Calculated properties

When rhombohedral InAl$_{3}$P$_{2}$As$_{2}$ in R3m, No. 160 is calculated with DFT-PBEsol, the theoretical minimum vertical band gap is 1.589 eV.
We ran ωB97X on trigonal RbCdSbCl$_{6}$ in P312, No. 149 (+2.4% biaxial strain in the (0001) plane) and found that its theoretical minimum vertical band gap is 8.729 eV.
When triclinic C$_{14}$H$_{14}$N$_{4}$O$_{6}$ in P$\bar{1}$, No. 2 (-1.2% uniaxial strain along [010]) is calculated with HSE06+D3, the theoretical minimum vertical band gap is 3.621 eV, the E$_{strained}$ − E$_{unstrained}$ is 0.109 meV per atom and the stress along the uniaxial loading direction (positive for tension) is -0.217 GPa.
When tetragonal SrCu$_{2}$GeSe$_{4}$ in I$\bar{4}$2m, No. 121 (on the lattice of SrCu2GeS4) is calculated with hybrid DFT (HSE06), the theoretical minimum vertical band gap is 0.988 eV.
When trigonal Mo$_{2}$SSe$_{2}$Te in P3m1, No. 156 (+3% biaxial strain in the (0001) plane) is calculated with HSE03, the theoretical minimum vertical band gap is 0.545 eV.
We ran r²SCANh on triclinic Ge$_{4}$Zn$_{2}$O$_{4}$Br$_{3}$Cl in P1, No. 1 (at 4 GPa) and found that its theoretical minimum vertical band gap is 3.167 eV.
When B4P3As in R3m is calculated with DFT (LDA), the theoretical minimum vertical band gap is 2.752 eV.
We ran DFT (LDA) on SrSbS4 in P-1 and found that its theoretical minimum vertical band gap is 0.727 eV.